DFT results

At the PBEsol on HSE06 geometries level, interstitial H (charge -1; 5.2 Å into the amorphous ZrO2 from the interface; nearest its centre are H at 0.0 Å, Zr at 2.0 Å and Zr at 2.0 Å) in a stack of amorphous Al2O3 with an amorphous ZrO2 overlayer (remark: atoms' shifts narrowly missed their lab check; one small model of the interface; includes a wider rearrangement of the stack) shows an initial-state O 1s binding-energy shift caused by the defect (one atom 2.6 Å from the defect's centre) of -0.06 eV, an initial-state O 1s binding-energy shift caused by the defect (one atom 2.7 Å from the defect's centre, the lower in value of 2 sorts there) of -0.12 eV, an initial-state O 1s binding-energy shift caused by the defect (one atom 2.7 Å from the defect's centre, the higher in value of 2 sorts there) of 0.01 eV, an initial-state Zr 3d binding-energy shift caused by the defect (one atom 2.8 Å from the defect's centre) of -0.04 eV, an initial-state O 1s binding-energy shift caused by the defect (one atom 3.2 Å from the defect's centre, the lower in value of 2 sorts there) of -0.11 eV and an initial-state O 1s binding-energy shift caused by the defect (one atom 3.2 Å from the defect's centre, the higher in value of 2 sorts there) of 0.04 eV.
At the PBEsol on HSE06 geometries level, interstitial O (charge +2; 5.4 Å into the amorphous HfO2 from the interface; nearest its centre are O at 0.0 Å, O at 1.4 Å and O at 1.4 Å) in a stack of amorphous SiO2 with an amorphous HfO2 overlayer (remark: atoms' shifts narrowly missed their lab check; one small model of the interface; includes a wider rearrangement of the stack) shows an initial-state O 1s binding-energy shift caused by the defect (one atom 1.4 Å from the defect's centre, the lower in value of 2 sorts there) of 2.04 eV, an initial-state O 1s binding-energy shift caused by the defect (one atom 1.4 Å from the defect's centre, the higher in value of 2 sorts there) of 2.38 eV, an initial-state O 1s binding-energy shift caused by the defect (one atom 2.4 Å from the defect's centre) of 0.02 eV, an initial-state Hf 4f binding-energy shift caused by the defect (one atom 2.6 Å from the defect's centre) of 0.22 eV, an initial-state O 1s binding-energy shift caused by the defect (one atom 2.8 Å from the defect's centre, the lower in value of 2 sorts there) of 0.02 eV and an initial-state O 1s binding-energy shift caused by the defect (one atom 2.8 Å from the defect's centre, the higher in value of 2 sorts there) of 0.10 eV.
At the PBEsol on HSE06 geometries level, an O vacancy (charge +2; 4.8 Å into the amorphous SiO2 from the interface; nearest its centre are O at 2.5 Å, O at 2.6 Å and Si at 2.6 Å) in a stack of amorphous SiO2 with an amorphous Al2O3 overlayer (remark: atoms' shifts narrowly missed their lab check; one small model of the interface; atoms move off their sites) shows an initial-state O 1s binding-energy shift caused by the defect (one atom 2.5 Å from the defect's centre) of 1.51 eV, an initial-state O 1s binding-energy shift caused by the defect (one atom 2.6 Å from the defect's centre) of 1.65 eV, an initial-state Si 2p binding-energy shift caused by the defect (one atom 2.6 Å from the defect's centre) of 1.79 eV, an initial-state O 1s binding-energy shift caused by the defect (one atom 2.8 Å from the defect's centre) of 0.89 eV, an initial-state O 1s binding-energy shift caused by the defect (one atom 2.9 Å from the defect's centre) of 1.26 eV and an initial-state O 1s binding-energy shift caused by the defect (one atom 3.0 Å from the defect's centre) of 1.54 eV.
According to PBEsol on HSE06 geometries, an O vacancy (charge +2; 1.2 Å into the amorphous Al2O3 from the interface; nearest its centre are O at 1.6 Å, Al at 2.0 Å and O at 2.6 Å) in a stack of amorphous InGa3Zn2O8 with an amorphous Al2O3 overlayer (remark: atoms' shifts narrowly missed their lab check; one small model of the interface; includes a wider rearrangement of the stack; atoms move off their sites) has an initial-state O 1s binding-energy shift caused by the defect (one atom 1.6 Å from the defect's centre) of 0.53 eV, an initial-state Al 2p binding-energy shift caused by the defect (one atom 2.0 Å from the defect's centre) of 0.02 eV, an initial-state O 1s binding-energy shift caused by the defect (one atom 2.6 Å from the defect's centre) of 0.74 eV, an initial-state O 1s binding-energy shift caused by the defect (one atom 2.7 Å from the defect's centre) of 0.44 eV, an initial-state Al 2p binding-energy shift caused by the defect (one atom 2.8 Å from the defect's centre) of 0.43 eV and an initial-state O 1s binding-energy shift caused by the defect (one atom 2.8 Å from the defect's centre) of 0.23 eV.